Simulation summary

formula & case & functional & remark & result \\
\hline
bare (100) face of TiN & reaction Mo(CO)6 → Mo(CO)5* + CO* at a full inhibitor layer of octylphosphonic acid (bound by OctPO3H2 → PC8H18O3* + ½ H2; 5.0 per nm²), less one molecule per cell,, cell footprint 1.78 nm², gas pressure set to 10 Pa & transition-state theory on rev-vdW-DF2//r2SCAN+rVV10 & not checked against measurements; a surface atom is drawn up, over an unknown barrier; from a constrained structure, not a true saddle; its electronic state is in doubt; the final products' energy is unknown; with estimated vibrations & log10 of the net rate per site in s⁻¹, ignoring competing reactions (150 °C) -83.0; log10 of the net rate per site in s⁻¹, ignoring competing reactions (250 °C) -67.5; log10 of the net rate per site in s⁻¹, ignoring competing reactions (350 °C) -56.9 \\
amorphous SiO2 with 4.1 OH per nm² & reaction [C6H5O]* + MoO2Cl2 → Cl* + [C6H5O]MoO2Cl at a full inhibitor layer of phenol (bound by phenol + OH* → C6H5O* + H2O; 4.1 per nm²), 1.45 nm² cell, gas at 10 Pa & transition-state theory on rev-vdW-DF2//r2SCAN+rVV10 & not checked against measurements; one patch of a glass that a learned potential made; the slab has a lower form; with estimated vibrations & log10 of the net rate per site in s⁻¹, ignoring competing reactions (250 °C) -18.5; log10 of the net rate per site in s⁻¹, ignoring competing reactions (400 °C) -14.4; log10 of the net rate per site in s⁻¹, ignoring competing reactions (550 °C) -11.8 \\
aminated monoclinic HfO₂(001) surface with 3.8 NH₂ and 3.8 OH groups per nm² (all in bridging sites) & reaction O-H* + MoO2Cl2 → O-MoO2Cl* + HCl at a full inhibitor layer of aniline (bound by aniline + NH2* → C6H6N* + NH3; 3.8 per nm²), less one molecule per cell,, cell footprint 1.06 nm², gas pressure set to 10 Pa & transition-state theory on rev-vdW-DF2//r2SCAN+rVV10 & not checked against measurements; from a constrained structure, not a true saddle; the slab has a lower form; the true top may be higher; with estimated vibrations & log10 of the net rate per site in s⁻¹, ignoring competing reactions (250 °C) -2.3; log10 of the net rate per site in s⁻¹, ignoring competing reactions (400 °C) -2.0; log10 of the net rate per site in s⁻¹, ignoring competing reactions (550 °C) -1.7 \\